Simulation summary

crystal & system & theory & highest spin magnetic moment among all atomic sites [μ_B] & strain energy E$_{s}$ [meV atom⁻¹] & avg. in-plane σ$_{2D}$ (tension > 0) [N/m] \\
\hline
CoCl$_{2}$ & two-dimensional (2D) nanosheet, biaxially strained in plane by +3.6% & RPBE & 2.504 & 13.23 & 1.521 \\